DFT results

Formula; System; Theory; Ni–N(ring) bond length [Å]; Ni–OH bond length [Å]; r_min(Ni–O_water) [Å]; Longest Ni–O(H2O) bond [Å]
[Ni(CH2N5)(OH)(H2O)4](aq); "octahedral, triplet, ligand bound by 1 ring N; ligand, in any protonation state: 5-aminotetrazolate"; B3LYP-D4/C-PCM with no outer waters; 2.048; 1.973; 2.153; 2.162